Calculated properties

(0001) Ag1 Ir2 Mg6 surface in P-3m1, No. 164, 8.5 Å film / TASK / density of states within about 0.2 eV of the Fermi level 0.265 states/eV per atom
AlB2-type TaB2 in P6/mmm, Sb substituting for Ta, 4.17% Sb / DFT (r2SCAN) / density of states within about 0.4 eV of the Fermi level 0.300 states/eV per atom
O5 P1 V1 in P4/nmm, No. 129, 2D slab, 1 layer / DFT (LDA) / mean electron effective mass 1.67 electron masses
(010) ordered Mg0.25Zn0.75Se0.25Te0.75 surface in Cm, No. 8, 10.7 Å film / DFT (LDA) / ionization potential 5.63 eV
Ba1 I4 in P-1, No. 2 / DFT (r2SCAN) / computed band gap 1.87 eV
(110) Cd2 O1 Se1 surface in I-42d, No. 122, 5.9 Å film / DFT (r2SCAN) / electron affinity 4.32 eV
Na2TlPO4 in I-42m / DFT (r2SCAN) (remark: doubtful) / hole mass (harmonic mean over directions) 0.876 m_e
F4 Rb2 V1 in I4/mmm, No. 139, Cs substitutional on Rb (Cs_Rb), 1 in 8 / TM (remark: doubtful: it includes the strain energy of another functional's geometry) / substitution energy -2.81 eV